Calculated properties

Calculations on InAs (F-43m) with S on 3.12% of the As sites (5.6×10²⁰ cm⁻³) (periodic array of neutral dopants, at the undoped r2SCAN+rVV10 lattice) with DFT (r2SCAN) (remark: not checked against measurements) yield a spin-orbit correction to the Fermi energy measured from the conduction band minimum of the undoped host with rigid bands at the same electron density of -0.003 eV.

Calculations on Si3Ge (P-4m2) with Al on 6.25% of the Ge sites (7.5×10²⁰ cm⁻³) (ordered alloy, periodic array of neutral dopants, at the undoped r2SCAN lattice) with DFT (r2SCAN) (remark: not checked against measurements) yield a spin-orbit correction to the Fermi level's depth below the valence band maximum of the undoped host with rigid bands at the same hole density of 0.036 eV.